crystal; space group; functional; mean atomic volume of the structure optimised with a machine-learned potential and not with DFT [Å³ per atom]; ΔEf with both energy and relaxation from an ML potential instead of DFT [eV atom⁻¹]; energy relative to competing phases from a machine-learning potential, on a geometry optimized with the potential but not with DFT [meV atom⁻¹]
LiIr2Sn2Ge2; R-3m; a learned potential, on a structure that the potential relaxed and DFT didn't; 16.92; -0.324; 47
Cu4Mg4NiO9; C2/m; a learned potential, on a structure that the potential relaxed and DFT didn't; 9.44; -1.839; 31
Zr₃TlB₅; R3̄m; a learned potential, on a structure that the potential relaxed and DFT didn't; 12.31; -0.906; 18
Ca₄TiSn₃; I4/mcm; a learned potential, on a structure that the potential relaxed and DFT didn't; 27.26; -0.625; 32
Hf₉GaGe₄; I4/mcm; a learned potential, on a structure that the potential relaxed and DFT didn't; 19.23; -0.671; 36
NaPt₈; P3̄m1; a learned potential, on a structure that the potential relaxed and DFT didn't; 14.97; -0.020; 63
InAs₃O₆; P4₃32; a learned potential, on a structure that the potential relaxed and DFT didn't; 13.96; -1.346; 169
Mg3Ga4Ge6N14; P3; a learned potential, on a structure that the potential relaxed and DFT didn't; 11.75; -0.527; 43
Sc3C2Bi2; R-3m; a learned potential, on a structure that the potential relaxed and DFT didn't; 19.44; -0.527; 142
Ta4TeSe; Pmma; a learned potential, on a structure that the potential relaxed and DFT didn't; 20.28; -0.418; -2
Na₂Sc₅B₈O₂; R3̄m; a learned potential, on a structure that the potential relaxed and DFT didn't; 11.41; -1.311; 69
TaW₆N₈; P6₃/mmc; a learned potential, on a structure that the potential relaxed and DFT didn't; 10.47; -0.405; 81